## Tb3Al [P63/mmc]
r2SCAN results
incompressibility: 50 GPa

## Ti$_{4}$AlSiN$_{2}$ [Amm2]
r2SCAN results
volume: 12 Å³/atom

## InSb-IV [Cmcm]
r²SCAN+rVV10 results
transport spin polarization (negative if minority spins dominate): 0.00 %
rms Fermi velocity: 11.00 10⁵ m/s
lowest intraband plasma frequency over all polarization directions: 3.55 eV
resistivity–mean free path product: 15.7 10⁻¹⁶ Ω m²
best-axis resistivity scaling figure of merit ρ$_{0}$ × λ: 10.8 10⁻¹⁶ Ω m²
ρλ along the worst axis: 46.2 10⁻¹⁶ Ω m²

## YMo$_{2}$Si [Cmcm]
r2SCAN results
modulus of rigidity: 45 GPa
E-modulus: 121 GPa